Calculated properties

At the r²SCAN+rVV10 level, Na2Sr3P4 (P21/c) shows a bulk modulus of 43 GPa.

According to r²SCAN+rVV10, La3ScO (#221) has a volume of 27 Å³ per atom.

At the time-dependent r²SCAN level, ThAl2 (Fd-3m) shows a main peak of electron energy loss by TDDFT of 14.9 eV.

At the DFT (r2SCAN) level, Sc4BSe3 (#166) shows a volume of 19 Å³ per atom.

According to r²SCAN+U, Ni4(PO4)3 (#122) has a density of 4.45 g/cm³, an energy above competing phases of 42 meV/atom and a states at Fermi level of 0.36 per eV per atom.

At the Boltzmann equation in r²SCAN level, HgCd4O5 (#87) shows a mean width of the phonons, as a share of their frequency, in r2SCAN at 300 K of 10.5 %.

According to r²SCAN's bands fitted to HSE06's (with spin-orbit coupling), LiGaTeS (Pna21) (temperature: 600, bands: hse06, carriers: electrons, doping: 19) has a band gap of the bands used, in HSE06 with spin-orbit coupling of 2.96 eV.

According to DFT (r2SCAN), ScTe5 (#2) has a shear modulus of 12 GPa and a Young's modulus of 29 GPa.

According to DFT (r2SCAN), the (010) face of La3In5O12 (#6) has an ionization potential of 5.1 eV.

According to Boltzmann equation in the hybrid HSE06, with Ba's mass set to 87.6, double perovskite Ba2NiMoO6 (#225) (temperature: 300, mass of: Ba, mass: 87.6) has a mean width of the phonons, as a share of their frequency, at 300 K by the Boltzmann equation in HSE06, with one element's mass changed of 1.43 %, a share of the lattice thermal conductivity that is tunnelling between modes at 300 K by the Boltzmann equation in HSE06, with one element's mass changed of 3.92 %, a share of the heat-carrying phonons' scattering that is by four-phonon collisions at 300 K by the Boltzmann equation in HSE06, with one element's mass changed of 9.8 % and a free path beyond which half of the heat is carried at 300 K by the Boltzmann equation in HSE06, with one element's mass changed of 23.2 nm.

At the DFT (r2SCAN) level, Sc2SnTe4 (#12) shows a volume of 32 Å³ per atom.

At the r²SCAN+rVV10 level, the (101) face of kesterite Ag2ZnSiS4 shows a surface energy of 0.6 J/m².

At the DFT (r2SCAN) level, TaNb2Au (#131) shows a bulk modulus of 200 GPa.

According to PBE0, Na3Sr2SbO6 (#12) has an energy of formation of -2.1 eV per atom.

At the DFT (PBEsol) level, MgZn3Se4 (#215) (temperature: 300) shows a lattice thermal conductivity along c at 300 K by the Boltzmann equation in PBEsol of 11.79 W/(m K).

According to r²SCAN+D4, the (001) face of TiS3 (#11) has a surface energy of 0.1 J/m².

According to DFT (r2SCAN), SrZnO2 (#62) has an electronic permittivity of 3.88, a lowest optical vibration at Γ of 42 cm⁻¹ and a highest vibration at Γ, with the longitudinal shift of 655 cm⁻¹.

According to DFT (r2SCAN), LaGeBO5 stillwellite (#144) has a static permittivity of 12.

According to DFT (r2SCAN), Sc4GeS3 (#166) (spin-orbit: if heavy) has a logarithmic mean energy of the phonons that couple in r2SCAN, with any correction for spin-orbit coupling of 18.4 meV, a London penetration depth without defects in r2SCAN, with any correction for spin-orbit coupling of 65 nm, a coherence length without defects of 317 nm, a spread of the superconducting gap over the Fermi surface in r2SCAN, with any correction for spin-orbit coupling of 95 % and a product of λ and the phonons' mean square energy in r2SCAN, with any correction for spin-orbit coupling of 251 meV².

At the PBEsol, harmonic level, NiAs-type ScTe (P63/mmc) (element: Te) shows a lowest optical phonon at Γ (negative if imaginary) by PBEsol of 120 cm⁻¹, a highest phonon at Γ without the LO shift by PBEsol of 230 cm⁻¹, a lowest phonon among the waves that double the cell (negative if imaginary) by PBEsol of 38 cm⁻¹, a most imaginary phonon (negative, or 0 if there is none) by PBEsol of 0 cm⁻¹, a top of the phonon spectrum by PBEsol of 231 cm⁻¹ and a mean phonon frequency by PBEsol of 147 cm⁻¹.

According to HSEsol, Ba2ZnTeO6 (#166) has a volume of 14 Å³ per atom.

According to DFT (r2SCAN), the (101) face of Ag2ZnSnS4 (#82) has a surface energy of 0.4 J/m².

At the r²SCAN+U level, PaV3O6 (#146) shows a shear modulus of 68 GPa and a Young's modulus of 179 GPa.

According to DFT (r2SCAN), K3LiIrO4 (#15) (remark: without scattering by spins) has a lattice thermal conductivity along a at 300 K by the Boltzmann equation in r2SCAN of 1.96 W/(m K), a lattice thermal conductivity along b at 300 K by the Boltzmann equation in r2SCAN of 1.05 W/(m K), a lattice thermal conductivity along c at 300 K by the Boltzmann equation in r2SCAN of 1.52 W/(m K), a mean lattice thermal conductivity with one isotope of each element at 300 K by the Boltzmann equation in r2SCAN of 1.57 W/(m K) and a lattice thermal conductivity in its best direction at 300 K by the Boltzmann equation in r2SCAN of 2.19 W/(m K).

At the DFT (r2SCAN) level, K4ReO5 (I4) shows a largest atomic moment of 0.35 μB, a magnetisation of 0.07 T and a lead of parallel spins over the best other order of 1 meV per magnetic atom.

At the r²SCAN, from the Fermi surface level, BaCuP (#194) shows a mean plasma frequency of 1.43 eV.

At the DFT (PBEsol) level, ZnAlSbTe (#160) shows a density of 4.96 g/cm³ and an energy above competing phases of 8 meV/atom.

At the DFT (r2SCAN) level, the (010) face of SrB4O7 (#31) shows an ionization potential of 6.3 eV.

At the Boltzmann transport at a constant relaxation time (r²SCAN's bands fitted to HSE06's, with spin-orbit coupling) level, Bi2SnTe4 (#166) (temperature: 600, bands: hse06, doping: 20) shows a Seebeck coefficient with 10²⁰ electrons per cm³ at 600 K from the bands alone of -90 μV/K, a conductivity mass with 10²⁰ electrons per cm³ at 600 K of 0.38 mₑ, a complexity factor with 10²⁰ electrons per cm³ at 600 K of 1.1, a Seebeck coefficient with 10²⁰ holes per cm³ at 600 K from the bands alone of 183 μV/K, a conductivity mass with 10²⁰ holes per cm³ at 600 K of 0.25 mₑ and a complexity factor with 10²⁰ holes per cm³ at 600 K of 8.5.

According to Boltzmann equation in r²SCAN, with Hg's mass set to 112.4, HgCd4S5 (#119) (temperature: 300, mass of: Hg, mass: 112.4) has a share of the lattice thermal conductivity that is tunnelling between modes at 300 K by the Boltzmann equation in r2SCAN, with one element's mass changed of 6.08 %, a share of the heat-carrying phonons' scattering that is by four-phonon collisions at 300 K by the Boltzmann equation in r2SCAN, with one element's mass changed of 39.8 %, a free path beyond which half of the heat is carried at 300 K by the Boltzmann equation in r2SCAN, with one element's mass changed of 21.3 nm, a lattice thermal conductivity along a at 300 K by the Boltzmann equation in r2SCAN, with one element's mass changed of 3.40 W/(m K), a lattice thermal conductivity along b at 300 K by the Boltzmann equation in r2SCAN, with one element's mass changed of 3.40 W/(m K) and a lattice thermal conductivity along c at 300 K by the Boltzmann equation in r2SCAN, with one element's mass changed of 2.49 W/(m K).

At the DFT (r2SCAN) level, LiIn3P2S2 (#115) shows a net moment of 0.0 μB per atom.

At the Boltzmann equation in r²SCAN+rVV10 level, Cu2MgGeTe4 (#121) shows a share of the lattice thermal conductivity that is tunnelling between modes at 300 K by the Boltzmann equation in r2SCAN of 1.23 %, a ratio of the best direction's lattice thermal conductivity to the worst's at 300 K by the Boltzmann equation in r2SCAN of 1.28, a lattice thermal conductivity in its worst direction at 300 K by the Boltzmann equation in r2SCAN of 5.22 W/(m K), a mean width of the phonons, as a share of their frequency, at 300 K by the Boltzmann equation in r2SCAN of 1.33 % and a mean lattice thermal conductivity in r2SCAN with dispersion forces at 300 K of 6.19 W/(m K).